Computed values

Q: What does HISS give for LuTe₂Tl (space group P6₃/mmc)?
A: The calculated band gap by HISS is 0.84 eV and the calculated excess of the least direct gap over the band gap by HISS is 1.78 eV.

Q: What does HISS give for CuO₃V (space group P2₁/m)?
A: The calculated band gap by HISS is 1.83 eV and the calculated excess of the least direct gap over the band gap by HISS is 0.00 eV.